DFT results

Crystal & Symmetry & Theory & Formation energy [eV/atom] \\
\hline
Co4TiSi2 & P42/mnm & DFT-r2SCAN & -0.38 \\
Pd4BaSi2 & P42/mnm & DFT-r2SCAN & -0.60 \\
Ag2Pt2Ca7 & Imm2 & DFT-r2SCAN & -0.54 \\
Co2Fe7Zr3 & R-3m & DFT-r2SCAN & -0.15 \\
CuPd3La2Si4 & P-4m2 & DFT-r2SCAN & -0.84 \\
NbTeS4 & P-1 & r2SCAN+rVV10 & -0.57 \\
Zn17ScCa & R3m & DFT-r2SCAN & -0.21 \\
YRbSe4 & P4/nbm & r2SCAN+rVV10 & -1.37 \\